{"compound": "GeH4 on amorphous HfO2 bearing 6.7 nm⁻² F", "system": "molecular adsorption, coverage 0.84 nm⁻²", "method": "r²SCAN+rVV10", "remark": "one small patch, and a learned potential made the glass; the surface is metastable, as it has a lower form", "closest bonding distance of adsorbate H to surface Hf [Å]": 2.50, "largest Δr(Ge–H) upon adsorption [Å]": 0.020}